DFT results

crystal; case; theory; remark; activation energy (Ea) relative to the adsorbed reactant state [eV]
the reaction Ru(chd)(CO)3* → Ru(cyclo[CH2CHCHCHCHCH])(CO)3* + H* on Ru(10-15); chd: 1,3-cyclohexadiene; r²SCAN+rVV10//rev-vdW-DF2; "the same calculation in rev-vdW-DF2 missed its lab check; the barrier may be far too high, as the path may not begin at the reactant's lowest pose; it probably has a faster way to split"; 1.12
reaction Rh(acac)(cod)* → Rh(acac)* + cod* on Rh(111) precovered with 23.5 B per nm²; 1.57 nm² cell, acac: acetylacetonate, cod: 1,5-cyclooctadiene; optB88-vdW//rev-vdW-DF2; "the same calculation in rev-vdW-DF2 missed its lab check on clean surfaces' barriers; the surface itself rearranges; an adsorbed state may be short-lived; the layer has a lower arrangement that the search missed; the barrier may be far too high, as the path may not begin at the reactant's lowest pose; the layer rearranges into a higher form than its reference, and a lower one may exist; the search may have missed a lower arrangement of the layer; the path may rise further; only an estimate, as no saddle converged"; 0.72
the reaction CHCCCHCCO* → CHCCCHC* + CO* on Ir(100); -; optB88-vdW//rev-vdW-DF2; the same calculation in rev-vdW-DF2 missed its lab check; 0.56
the reaction Ru(C2H5)Cl3* → RuCl3* + C2H5* on Al/Ru-terminated RuAl(110); -; rev-vdW-DF2; "this method missed its lab check; further bonds break past the saddle"; 0.61